Computed values

Compound	Space group	System	Method	Remark	Isotropic hf interaction constant a of ⁶⁹Ga [MHz]	Axial hyperfine coupling constant b of ⁶⁹Ga (with A∥ = a + 2b) [MHz]
GaN	-	pair made of a scandium-for-gallium substitution and a cadmium-for-gallium substitution, charge 0, spin 1/2, about Cs symmetry, nucleus: Ga with 4 N at 1.94 to 1.95 Å, 4.37 Å from the atom with the most spin, mean of 2 alike	r²SCAN on HSE06 geometries	the isotropic part lacks core polarization; in a test radical the isotropic part was over 25% off the all-electron value	-14.3	0.74
beta-Ga2O3	C2/m	pair made of a gallium interstitial and a magnesium-for-gallium substitution, charge +1, spin 1/2, on the Ga site with 6 O at a mean 2.00 Å, about C1 symmetry, nucleus: Ga with 4 O at 1.82 to 2.02 Å and 1 Ga at 2.48 Å, part of the defect, 2.48 Å from the atom with the most spin	r²SCAN on HSE06 geometries	this charge is never the stable one; the isotropic part lacks core polarization; in a test radical the isotropic part was over 25% off the all-electron value	736	43.6
GaAs	-	pair made of a tin-for-gallium substitution and a nitrogen-for-arsenic substitution, charge 0, spin 1/2, about C3v symmetry, nucleus: Ga with 4 As at 2.46 Å, 10.39 Å from the atom with the most spin, mean of 3 alike	DD-PBE0 on HSE06 geometries	a mean over unlike nuclei or directions; the isotropic part lacks core polarization	43.3	1.19